Calculations on an interstitial C defect in the near-interface region of a SiO2/4H-SiC(1-100) stack (in a-SiO2, 1.0 Å from interface 2, bonded to 1 C + 3 Si for q = +2 and 1 C + 2 Si for q = -2) with TASK (remark: one site in one model; shallow levels aren't counted; includes a wider rearrangement of the stack; the defect moves or rebonds away from this site; its depth differs with its charge) yield a stable charge with the Fermi level at the VBM of 4H-SiC of 2 e and a stable charge with the Fermi level at the CBM of 4H-SiC of 0.00 e.